DFT-r2SCAN gives La2Ni4CuSi3 (P-4m2, No. 115) (-1.5% biaxial strain in the (110) plane, other dimensions held) a reflectance at 589 nm of 52.46 %, a refractive index at 589 nm of 2.670, an extinction coefficient at 589 nm of 2.999, a refractive index at 193 nm of 1.691 and an extinction coefficient at 193 nm of 2.013.